Computed values

According to GGA-PBEsol, Pt2Mo (010) (space group Immm) (d_slab = 3.9 Å) has an average nearest-neighbor distance of 2.633 Å, a slab thickness between the outermost nuclei of 2.674 Å and a separation of the closest pair of atoms of 2.633 Å.
According to GGA-PBE, CdO (110) (space group F-43m) (d_slab = 9.1 Å) has an average nearest-neighbor distance of 2.162 Å, a slab thickness between the outermost nuclei of 7.256 Å and a separation of the closest pair of atoms of 2.091 Å.
At the GGA-PBE level, FeS (001) (space group Pnma) (d_slab = 8.4 Å) (remark: doubtful) shows an average nearest-neighbor distance of 2.193 Å, a slab thickness between the outermost nuclei of 7.579 Å and a separation of the closest pair of atoms of 2.129 Å.
According to PBE+D3(BJ), a 2D sheet of Pt3HfSe8 (space group P2/m) (2L) has an average nearest-neighbor distance of 2.535 Å, a thickness between the outermost atoms of 8.879 Å and an avg. interlayer spacing of 5.412 Å.
According to r²SCAN, Sn2CuAu (11-20) (space group P312) (d_slab = 7.3 Å) has an average nearest-neighbor distance of 2.630 Å, a slab thickness between the outermost nuclei of 6.000 Å and a separation of the closest pair of atoms of 2.584 Å.
At the GGA-PBE level, CoIrGeSi (100) (space group P21) (d_slab = 9.4 Å) shows an average nearest-neighbor distance of 2.388 Å, a slab thickness between the outermost nuclei of 7.942 Å and a separation of the closest pair of atoms of 2.349 Å.
At the GGA-PBEsol level, Ti3CN2 (10-10) (space group P-3m1) (d_slab = 7.8 Å) shows an average nearest-neighbor distance of 1.971 Å, a slab thickness between the outermost nuclei of 6.544 Å and a separation of the closest pair of atoms of 1.885 Å.
At the GGA-PBEsol level, ordered Ga0.5Al0.5P (11-20) (space group R3m) (d_slab = 11.6 Å) shows an average nearest-neighbor distance of 2.340 Å, a slab thickness between the outermost nuclei of 10.08 Å and a separation of the closest pair of atoms of 2.316 Å.
At the GGA-PBE level, the (11-20) surface of MgZnO2 (space group P3m1) (6.6 Å film) shows an average nearest-neighbor distance of 1.925 Å, a slab thickness between the outermost nuclei of 4.983 Å and a separation of the closest pair of atoms of 1.885 Å.
At the GGA-PBE level, the (010) surface of Sc2TaNbO8 (space group Cmmm) (10.4 Å film) shows an average nearest-neighbor distance of 1.984 Å, a slab thickness between the outermost nuclei of 9.491 Å and a separation of the closest pair of atoms of 1.865 Å.
According to r2SCAN+rVV10, a sheet of AlGa2N3 (space group Fmm2) (2 layers) has an average nearest-neighbor distance of 1.836 Å, a thickness between the outermost atoms of 3.313 Å and an avg. interlayer spacing of 2.761 Å.
At the r2SCAN+D3(BJ) level, a 2D sheet of LuOBiS2 (space group P4/nmm) (2L) shows an average nearest-neighbor distance of 2.438 Å, a thickness between the outermost atoms of 24.93 Å and an avg. interlayer spacing of 13.94 Å.
At the GGA-PBE level, BiAgS (010) (space group Pnma) (d_slab = 6.6 Å) shows an average nearest-neighbor distance of 2.477 Å, a slab thickness between the outermost nuclei of 4.636 Å and a separation of the closest pair of atoms of 2.381 Å.
According to r2SCAN+rVV10, a 2D sheet of MnPS3 (space group C2/m) (layer number N = 1) (remark: not the ground state) has an average nearest-neighbor distance of 2.143 Å, a thickness between the outermost atoms of 3.240 Å and a unit-cell edge length a of 6.047 Å.
At the PBE+D3(BJ) level, a 2D sheet of Sb2SSeTe (space group R3m) (3L) shows an average nearest-neighbor distance of 2.824 Å, a thickness between the outermost atoms of 25.97 Å and an avg. interlayer spacing of 9.469 Å.
According to r2SCAN+D3(BJ), a 2D sheet of SrSbSe2F (space group P4/nmm) (layer number N = 1) has an average nearest-neighbor distance of 2.582 Å, a thickness between the outermost atoms of 11.25 Å and a unit-cell edge length a of 4.072 Å.
According to GGA-PBEsol, PbFCl-type SrFBr (100) (d_slab = 4.2 Å) has an average nearest-neighbor distance of 2.619 Å, a slab thickness between the outermost nuclei of 3.381 Å and a separation of the closest pair of atoms of 2.404 Å.
According to GGA-PBE, BAlAsSb (11-20) (space group R3m) (d_slab = 7.8 Å) has an average nearest-neighbor distance of 2.210 Å, a slab thickness between the outermost nuclei of 6.626 Å and a separation of the closest pair of atoms of 2.032 Å.
According to r²SCAN, NiW (110) (space group P4/mmm) (d_slab = 5.6 Å) has an average nearest-neighbor distance of 2.558 Å, a slab thickness between the outermost nuclei of 3.641 Å and a separation of the closest pair of atoms of 2.531 Å.
According to LDA, the (100) surface of LaAuSb2 (space group P4/nmm) (4.4 Å film) has an average nearest-neighbor distance of 2.822 Å, a slab thickness between the outermost nuclei of 2.976 Å and a separation of the closest pair of atoms of 2.650 Å.
At the r²SCAN level, CaB6 (110) (space group Pm-3m) (d_slab = 14.6 Å) shows an average nearest-neighbor distance of 1.857 Å, a slab thickness between the outermost nuclei of 13.43 Å and a separation of the closest pair of atoms of 1.636 Å.
According to GGA-PBEsol, the (110) surface of FeCo (space group Pm-3m) (9.9 Å film) has an average nearest-neighbor distance of 2.385 Å, a slab thickness between the outermost nuclei of 7.977 Å and a separation of the closest pair of atoms of 2.326 Å.
At the GGA-PBEsol level, the (100) surface of RhTe2 (space group Pnnm) (10.8 Å film) shows an average nearest-neighbor distance of 2.571 Å, a slab thickness between the outermost nuclei of 10.30 Å and a separation of the closest pair of atoms of 2.505 Å.
At the GGA-PBEsol level, the (100) surface of AgAuTe (space group Cmcm) (6.6 Å film) shows an average nearest-neighbor distance of 2.667 Å, a slab thickness between the outermost nuclei of 5.360 Å and a separation of the closest pair of atoms of 2.613 Å.
According to GGA-PBE, HfGeO4 (space group F-43m) (remark: doubtful) has an average nearest-neighbor distance of 1.782 Å and an average bond length from Ge to its 4 closest atoms of 1.751 Å.
According to r²SCAN, the (110) surface of YScInN3 (space group I4mm) (7.0 Å film) has an average nearest-neighbor distance of 2.248 Å, a slab thickness between the outermost nuclei of 4.841 Å and a separation of the closest pair of atoms of 2.162 Å.
At the GGA-PBEsol level, Co3Mn (110) (space group P4/mmm) (d_slab = 7.9 Å) shows an average nearest-neighbor distance of 2.368 Å, a slab thickness between the outermost nuclei of 6.194 Å and a separation of the closest pair of atoms of 2.330 Å.
At the GGA-PBEsol level, AuPt (10-10) (space group R-3m) (d_slab = 6.5 Å) shows an average nearest-neighbor distance of 2.717 Å, a slab thickness between the outermost nuclei of 5.031 Å and a separation of the closest pair of atoms of 2.665 Å.
At the r²SCAN level, In3Ag2 (0001) (space group P-3m1) (d_slab = 11.7 Å) shows an average nearest-neighbor distance of 2.888 Å, a slab thickness between the outermost nuclei of 10.45 Å and a separation of the closest pair of atoms of 2.833 Å.
At the GGA-PBEsol level, the (11-20) surface of ZrTaC2 (space group R-3m) (4.8 Å film) shows an average nearest-neighbor distance of 2.178 Å, a slab thickness between the outermost nuclei of 3.179 Å and a separation of the closest pair of atoms of 2.141 Å.
At the GGA-PBEsol level, tetragonal TiSrO3 (100) (d_slab = 8.2 Å) shows an average nearest-neighbor distance of 1.992 Å, a slab thickness between the outermost nuclei of 7.508 Å and a separation of the closest pair of atoms of 1.755 Å.
At the PBE+D3(BJ) level, a 2D sheet of SbGaSe2Te (space group R3m) (2L) shows an average nearest-neighbor distance of 2.763 Å, a thickness between the outermost atoms of 16.04 Å and an avg. interlayer spacing of 9.428 Å.